{"formula": "β-Si3N4(0001) slab capped with 6.0 NH2/nm² and 6.0 NH/nm²", "case": "etch step (*N)2(*NH)Ti(NH2) + HF(g) → (*N)2(*NH)TiF + NH3(g) (HF replacing NH2; Ti in place of the reacting Si atom), 1.50 nm² supercell", "xc": "r²SCAN+rVV10", "Δμ_⊥ per cell (outward positive, post-step minus pre-step surface, any gas product gone) [e Å]": -0.20}
{"formula": "AsGa", "case": "O-for-As substitution adjacent to a Be-for-Ga substitution (O_As–Be_Ga), charge -1, spin 1/2, about Cs symmetry, nucleus: Ga with 4 As at 2.44 to 2.46 Å, 4.06 Å from the atom with the most spin", "xc": "DD-PBE0 on HSE06 geometries", "remark": "this charge is never the stable one", "N↑ − N↓ in the atom's Voronoi cell [electrons]": 0.026}
{"formula": "fluorine substituting for oxygen in amorphous indium gallium zinc oxide (In:Ga:Zn = 1:4:1)", "case": "Ga–O bond distances of 1.83, 1.92 and 2.15 Å at this oxygen site before the defect is introduced", "xc": "DD-PBE0", "remark": "a learned potential made the glass; not checked against measurements; one site in one model", "Fermi level, counted upwards from the conduction band minimum, at which the ion takes two electrons and parts into a neutral O vacancy and a distant ion (charge +1) [eV]": -0.22}
{"formula": "Al3Ru2", "sg": "I4/mmm", "case": "free-standing (101) nanofilm (thickness 1.26 nm), 21 atomic planes, both surfaces truncated at the Al plane 0.58 Å above the next Al plane", "xc": "PBEsol on rescaled r²SCAN geometries", "remark": "this method missed its lab check on elements' work functions", "Φ [eV]": 4.02}
{"formula": "α-Al2O3", "sg": "R-3c", "case": "Si-for-Al substitution adjacent to a Ca-for-Al substitution (Si_Al–Ca_Al), charge +2, spin 1, about C1 symmetry, nucleus: O with 3 Al at 1.86 to 1.94 Å, 1 O at 2.13 Å and 1 Ca at 2.14 Å, 5.82 Å from the atom with the most spin", "xc": "PBEsol on HSE06 geometries", "isotropic hyperfine parameter a for ¹⁷O [MHz]": -22.6, "axial component of the ¹⁷O hyperfine tensor, (A∥ − A_iso)/2 [MHz]": -29.6, "¹⁷O quadrupole coupling constant [MHz]": -4.96, "N↑ − N↓ in the atom's Voronoi cell [electrons]": 0.367}
{"formula": "amorphous InZnO_x (In/Zn = 5/1)", "case": "O atom (bonded to 4 In; 3.00 Å from the defect) at an O vacancy (charge +2; the missing O was bonded to 4 In; nearest metals In at 2.3 Å, In at 2.7 Å, In at 2.7 Å, In at 2.8 Å and In at 3.4 Å)", "xc": "LAK on r²SCAN geometries", "remark": "such values missed their lab check; a learned potential made the glass", "¹⁷O C_Q [MHz]": 1.80}
{"formula": "reaction Ni(CH2CHCH2)2* → Ni(CH2CHCH2)(CH2CCH2)* + H* on Ni-terminated δ-Ni2Si(100) (axes b < a < c) precovered with 8.6 SiCl per nm²", "case": "1.05 nm² surface supercell", "xc": "rev-vdW-DF2", "remark": "this method missed its lab check on clean surfaces' barriers; the layer has a lower arrangement that the search missed; the surface itself rearranges; the layer rearranges into a higher form than its reference, and a lower one may exist; the barrier may be too low, as DFT didn't follow the whole path", "transition-state energy relative to the adsorbed reactant [eV]": 4.65, "TS energy vs. gas-phase reactant [eV]": 4.17}
{"formula": "O_i near the a-HfO2/a-InGaZn4O7 interface", "case": "within amorphous InGaZn4O7, 1.0 Å off interface 2, attached to 2 O in charge state q = +2, to 2 Hf and 1 Zn in charge state q = -2", "xc": "DFT-r2SCAN", "remark": "one site in one model; the defect moves or rebonds away from this site; the same calculation in HSE06 missed its lab check", "spacing of the (q/q−1) and (q+1/q) charge transition levels, U_eff = ε(q/q−1) − ε(q+1/q), at q = +1 [eV]": -0.59}